First-principles data

## KAgCdSeS (P-1, #2)
r²SCAN results
D_calc: 4.432 g/cc
average nearest-neighbour interatomic distance: 2.609 angstrom
unit-cell parameter a: 5.650 angstrom
unit-cell edge length b: 6.993 angstrom
cell length c: 7.266 angstrom
average distance d_avg from Se to the 3 nearest atoms: 2.635 angstrom

## MgCd7C4 (P-43m, #215)
r²SCAN results
D_calc: 7.414 g/cc
average nearest-neighbour interatomic distance: 2.463 angstrom
unit-cell parameter a: 5.774 angstrom
average distance d_avg from Mg to the 4 nearest atoms: 2.386 angstrom
average distance d_avg from Cd to the 4 nearest atoms: 2.518 angstrom

## HfAlSe (P4/nmm, #129)
PBEsol results
D_calc: 8.360 g/cc
average nearest-neighbour interatomic distance: 2.688 angstrom
unit-cell parameter a: 3.652 angstrom
cell length c: 8.471 angstrom
⟨dNN⟩ (Hf site, 9-fold coordination): 2.856 angstrom

## Cu2CdSiTe3Se (Cm, #8)
r²SCAN results
D_calc: 5.706 g/cc
average nearest-neighbour interatomic distance: 2.484 angstrom
unit-cell parameter a: 8.537 angstrom
unit-cell edge length b: 8.568 angstrom
cell length c: 7.157 angstrom
angle β between the conventional lattice vectors a and c: 125.8 degrees